{"compound": "L12-ordered AuNi3", "method": "GGA-PBEsol", "magnetization M [μB per atom]": 0.41, "experiment": "Ni0.75Au0.25 (alloy, Fm-3m): saturation moment per atom = 0.32 μB (quenched solid solution, from saturation magnetisation extrapolated to 0 K)"}
{"compound": "TlCoW2O8", "space_group": "P1", "method": "r²SCAN", "magnetization M [μB per atom]": 0.33}
{"compound": "Fe2Pt3PdNi2", "space_group": "Pmm2", "system": "-2.4% uniaxial strain along [001]", "method": "LDA", "magnetization M [μB per atom]": 1.12}
{"compound": "Ni3Fe", "space_group": "I4/mmm", "method": "GGA-PBE", "magnetization M [μB per atom]": 1.14, "experiment": "Fe0.25Ni0.75 (Pm-3m): saturation moment per atom = 1.22 μB (single crystal, 300 K, atomically ordered, volume magnetization)"}
{"compound": "MnFe2", "space_group": "P-3m1", "system": "+0.75% biaxial strain in the (10-10) plane", "method": "revTPSS", "magnetization M [μB per atom]": 1.79}
{"compound": "MnCo2Pd", "space_group": "P4mm", "method": "GGA-PBE", "magnetization M [μB per atom]": 1.84}
{"compound": "ZrMoCoSi2", "space_group": "I-4m2", "system": "+1% biaxial strain in the (001) plane", "method": "GGA-PBEsol", "magnetization M [μB per atom]": 0.17}
{"compound": "LaRu3Sn2", "space_group": "P6/mmm", "method": "GGA-PBE", "magnetization M [μB per atom]": 0.16}
{"compound": "rock-salt NiO", "system": "+1.5% biaxial strain in the (001) plane, other dimensions held", "method": "rev-vdW-DF2", "remark": "not the ground state", "magnetization M [μB per atom]": 0.73}
{"compound": "Zr3RuFe", "space_group": "P6_3/m", "method": "GGA-PBE", "magnetization M [μB per atom]": 0.00}
{"compound": "NiP2O6", "space_group": "P-31m", "method": "GGA-PBEsol", "remark": "not the ground state", "magnetization M [μB per atom]": 0.22}
{"compound": "V2CN", "space_group": "P-3m1", "system": "-1% uniaxial strain along [0001]", "method": "GGA-PBEsol", "magnetization M [μB per atom]": 0.12}